Computed values

## Cs2Th2O5 (space group C2/m)
r2SCAN+rVV10 results
calculated density: 6.89 g/cm^3
cohesive energy: 6.30 eV atom⁻¹

## Al<sub>5</sub>Fe<sub>2</sub>V (space group I4/mmm, No. 139)
r2SCAN results
calculated density: 4.54 g/cm^3
energy relative to competing phases: 47 meV atom⁻¹
cohesive energy: 4.24 eV atom⁻¹
total DOS at the Fermi energy: 0.37 per eV per atom

## KO<sub>5</sub>ScV<sub>3</sub> (space group R3m, No. 160)
r2SCAN+U results
calculated density: 4.60 g/cm^3
total DOS at the Fermi energy: 0.202 per eV per atom

## Ge<sub>2</sub>ScTi (space group Amm2, No. 38)
r2SCAN results
calculated density: 5.66 g/cm^3
energy relative to competing phases: 63 meV atom⁻¹
cohesive energy: 4.85 eV atom⁻¹
total DOS at the Fermi energy: 0.42 per eV per atom

## ZnSiTe3 (space group C2/m)
r2SCAN+rVV10 results
calculated density: 4.84 g/cm^3
energy relative to competing phases: 65 meV atom⁻¹

## P<sub>2</sub>S<sub>8</sub>Sr<sub>3</sub> (space group P-3, No. 147)
r2SCAN+rVV10 results
calculated density: 3.16 g/cm^3
cohesive energy: 4.28 eV atom⁻¹

## Ca<sub>2</sub>I<sub>6</sub>Lu (space group P2/m, No. 10)
r2SCAN+rVV10 results
calculated density: 4.86 g/cm^3
cohesive energy: 3.60 eV atom⁻¹

## LiS<sub>2</sub>Sm (space group P6<sub>3</sub>mc, No. 186)
vdW-DF-cx results
calculated density: 4.37 g/cm^3
energy relative to competing phases: 41 meV atom⁻¹

## CsCl-type LaZn (space group Pm-3m)
PBE results
calculated density: 6.36 g/cm^3
energy relative to competing phases: -30 meV atom⁻¹
cohesive energy: 2.99 eV atom⁻¹
total DOS at the Fermi energy: 1.07 per eV per atom

## BPH3F5 (space group R3m)
r2SCAN+D4 results
calculated density: 2.11 g/cm^3

## BaPbUO6 (space group Cmcm)
r2SCAN results
calculated density: 8.23 g/cm^3
energy relative to competing phases: 157 meV atom⁻¹
cohesive energy: 5.50 eV atom⁻¹
total DOS at the Fermi energy: 0.05 per eV per atom

## NbBe2H9 (space group P422)
r2SCAN results
calculated density: 1.90 g/cm^3
energy relative to competing phases: 104 meV atom⁻¹
cohesive energy: 2.93 eV atom⁻¹
total DOS at the Fermi energy: 0.02 per eV per atom

## Hf<sub>2</sub>S<sub>3</sub> (space group C2/m, No. 12)
r2SCAN results
calculated density: 7.61 g/cm^3
cohesive energy: 6.08 eV atom⁻¹
total DOS at the Fermi energy: 0.40 per eV per atom

## antiperovskite AlCY<sub>3</sub>
r2SCAN+rVV10 results
calculated density: 4.38 g/cm^3
energy relative to competing phases: -92 meV atom⁻¹
cohesive energy: 5.44 eV atom⁻¹
total DOS at the Fermi energy: 0.09 per eV per atom

## Li2V5F12 (space group C2/m)
r2SCAN+rVV10 results
calculated density: 3.75 g/cm^3
energy relative to competing phases: 27 meV atom⁻¹
cohesive energy: 5.09 eV atom⁻¹

## H<sub>2</sub>HfO<sub>6</sub>P<sub>2</sub> (space group P-3m1, No. 164)
r2SCAN+rVV10 results
calculated density: 4.18 g/cm^3
energy relative to competing phases: -20 meV atom⁻¹
cohesive energy: 5.59 eV atom⁻¹

## Ba2CrOsO6 (space group Fm-3m)
r2SCAN results
calculated density: 8.03 g/cm^3
energy relative to competing phases: 22 meV atom⁻¹
cohesive energy: 5.66 eV atom⁻¹

## F<sub>5</sub>OTl<sub>2</sub>V (space group Imm2, No. 44)
r2SCAN+rVV10 results
calculated density: 5.07 g/cm^3
energy relative to competing phases: 61 meV atom⁻¹
cohesive energy: 4.36 eV atom⁻¹

## H<sub>3</sub>Li<sub>6</sub>N (space group Pm-3n, No. 223)
PBE results
calculated density: 0.81 g/cm^3
energy relative to competing phases: 80 meV atom⁻¹
cohesive energy: 2.50 eV atom⁻¹

## Br<sub>3</sub>IV<sub>2</sub> (space group Pc, No. 7)
r2SCAN results
calculated density: 4.88 g/cm^3

## edgarbaileyite (Hg<sub>6</sub>O<sub>7</sub>Si<sub>2</sub>)
r2SCAN results
calculated density: 8.90 g/cm^3
energy relative to competing phases: -37 meV atom⁻¹
cohesive energy: 3.54 eV atom⁻¹
lab value: density 9.4 g/cm³ (edgarbaileyite, directly measured)

## Cu<sub>3</sub>Li<sub>4</sub>NaO<sub>12</sub> (space group C2/m, No. 12)
r2SCAN results
calculated density: 3.72 g/cm^3
cohesive energy: 3.61 eV atom⁻¹

## Sm2O3 (space group C2/m)
HSE06 results
calculated density: 7.76 g/cm^3
lab value: density 7.68 g/cm³ (monoclinic)

## BaIrSm (space group P-42<sub>1</sub>m, No. 113)
r2SCAN results
calculated density: 8.58 g/cm^3
total DOS at the Fermi energy: 0.68 per eV per atom

## ClNa<sub>4</sub>O<sub>4</sub>Ta (space group C2/c, No. 15)
PBE results
calculated density: 3.96 g/cm^3
energy relative to competing phases: 7 meV atom⁻¹
cohesive energy: 4.78 eV atom⁻¹

## CsGa19Ge17Te18 (space group R3m)
r2SCAN+rVV10 results
calculated density: 4.60 g/cm^3
energy relative to competing phases: 22 meV atom⁻¹
cohesive energy: 3.43 eV atom⁻¹

## AgF<sub>6</sub>Ti (space group P-1, No. 2)
r2SCAN+U results
calculated density: 4.03 g/cm^3
energy relative to competing phases: -7 meV atom⁻¹

## Al<sub>2</sub>BaS<sub>6</sub>Si (space group Cc, No. 9)
r2SCAN+rVV10 results
calculated density: 3.04 g/cm^3
energy relative to competing phases: 20 meV atom⁻¹
cohesive energy: 4.73 eV atom⁻¹

## RbFe3O5 (space group P-1)
r2SCAN results
calculated density: 4.96 g/cm^3
energy relative to competing phases: 109 meV atom⁻¹
cohesive energy: 4.84 eV atom⁻¹

## mercury monoxide (HgO) (space group C2/c, No. 15)
r2SCAN+D4 results
calculated density: 10.67 g/cm^3
lab value: HgO (Pnma): density 11.14 g/cm³ (293 K, red form)

## C<sub>2</sub>LaRh (space group P4<sub>1</sub>, No. 76)
PBE results
calculated density: 7.23 g/cm^3
energy relative to competing phases: 18 meV atom⁻¹
cohesive energy: 6.76 eV atom⁻¹
total DOS at the Fermi energy: 0.11 per eV per atom

## Zr2Bi (space group Pmmn)
PBE results
calculated density: 9.02 g/cm^3
energy relative to competing phases: -11 meV atom⁻¹
cohesive energy: 5.31 eV atom⁻¹
total DOS at the Fermi energy: 0.83 per eV per atom